First-principles data

crystal & space group & theory & bulk modulus K [GPa] \\
\hline
Nb$_{4}$AlGeC$_{2}$ & P$\bar{6}$m2, No. 187 & PET-MAD-S 1.6 (machine-learned potential) & 182 \\